{"compound": "Pt3Co3Al2", "space_group": "Pmmm", "method": "PET-OMat-S (machine-learned potential)", "bulk modulus B [GPa]": 176}
{"compound": "BaSnS3", "space_group": "Pm-3m", "system": "at 12 GPa", "method": "GGA-PBEsol", "bulk modulus B [GPa]": 114}
{"compound": "rhombohedral DyOF", "method": "MACE-MPA-0 (machine-learned potential)", "bulk modulus B [GPa]": 147}
{"compound": "Ca₃In₂As₄", "space_group": "C2/m", "method": "r²SCAN", "bulk modulus B [GPa]": 45}
{"compound": "TiRhCoTl", "space_group": "F4̄3m", "method": "r²SCAN", "bulk modulus B [GPa]": 162}
{"compound": "Hf₅Fe₄Ga", "space_group": "P4/mmm", "method": "GGA-PBEsol", "bulk modulus B [GPa]": 167}
{"compound": "TlUF₆", "space_group": "R3̄", "method": "GGA-PBEsol", "bulk modulus B [GPa]": 13}
{"compound": "Mn₂Fe₃Pt₅", "space_group": "P4/mmm", "method": "r²SCAN", "remark": "not the ground state", "bulk modulus B [GPa]": 200}